DFT results

[PBEsol] AgAu4 (R-3m): DOS within ~0.2 eV of EF = 0.271 states/eV per atom
[r2SCAN+D3(BJ)] ordered In0.5Ga0.5Se0.5Te0.5 (R3m): lattice parameter a = 4.035 Å, c-axis length = 25.33 Å
[SevenNet-0+D3(BJ) (machine-learned potential)] ordered HfNCl0.5Br0.5 (R3m), neutral bromine vacancy, relative to the pure elements, supercell of 24 atoms: defect formation energy = 3.02 eV
[EAM (force field)] FeNi(10-11) surface (R-3m), slab thickness = 4.3 Å: γ_surf = 1.75 J m⁻²
[BLYP+D3] ordered Ga0.25Al0.75Sb(11-20) surface (R3m), slab thickness = 10.9 Å: electron affinity = 3.67 eV
[vdW-DF] gamma-GaSe (R3m), sheet, 3 layers (remark: doubtful): electron affinity = 4.07 eV [measured: GaSe (phase not stated): electron affinity 3.35 eV]
[MACE-MPA-0 (machine-learned potential)] CoMoSi (F-43m), neutral hydrogen at an interstitial site, relative to the pure elements, supercell of 24 atoms: defect formation energy = 0.92 eV
[LDA] ordered Hf0.5Ti0.5VO4 (Immm), nitrogen-for-oxygen substitution (next to 1 Ti and 2 V), 12.5% N-doped: DOS within ~0.4 eV of EF = 0.293 states/eV per atom, near-EF spin polarization = 65.28 %, net spin magnetisation per cell = 0.968 μ_B, largest atomic spin magnetic moment = 0.689 μ_B
[PBE] W6Cr7 (R-3m), (10-11) surface, 12.4 Å film (remark: doubtful): work function = 4.40 eV
[PBEsol] alpha-molybdenum disilicide(001) surface (I4/mmm), slab thickness = 15.6 Å: γ_surf = 2.62 J m⁻²
[PBEsol] TaSiAs (P4/nmm), (100) surface, 5.2 Å film: γ_surf = 2.24 J m⁻²
[LDA] PdPtSi2(010) surface (Pmc21), slab thickness = 18.2 Å (remark: doubtful: it includes the strain energy of another functional's geometry): γ_surf = 2.51 J m⁻²